Simulation summary

Crystal, Case, Method, Remark, net areal density of Ru atoms added per cycle at 300 °C [atoms/nm²], net areal density of Ru atoms added per cycle at 400 °C [atoms/nm²]
"thermal ALD of Ru on Ru(10-15) from Ru(Me-amd)2(CO)2, then N2H4", "doses: 10 Pa for 2 s then 100 Pa for 10 s, with 5 s purges, Me-amd: N,N'-dimethylacetamidinate", a mean-field microkinetic model on r2SCAN+rVV10//rev-vdW-DF2 (worse than guessing on published processes), "this model missed its lab check; every site acts as a step edge in the model; the precursor already loosens a ligand as it lands; the model has no sink for the precursor's carbon, so any that stays limits growth; self-limited growth", 0.21, 0.51